Crystal & Space group & Theory & n(K 3p) per atom summed over filled states & VBM-referenced center of mass of the occupied K 3p partial DOS [eV] & n(In 5s) per atom summed over filled states & VBM-referenced center of mass of the occupied In 5s partial DOS [eV] & n(In 5p) per atom summed over filled states & n(Te 5s) per atom summed over filled states \\
\hline
KIn$_{5}$Te$_{8}$ & C2/m & r2SCAN+rVV10 & 6.0 & -14.48 & 1.1 & -5.69 & 1.7 & 1.7 \\